Within DFT (LDA), AlP3 (R-3m) (remark: doubtful: it includes the strain energy of another functional's geometry) is found to have an E_form of -0.27 eV/atom. HfCoV2Ge2 (No. 107) was studied in DFT-r2SCAN, where its unit-cell parameter a equals 3.638 Å, its unit-cell edge length c equals 13.67 Å, its mass density equals 8.894 g cm⁻³, its average nearest-neighbor distance ⟨dNN⟩ equals 2.579 Å and its average bond length from Co to its 5 closest atoms equals 2.620 Å.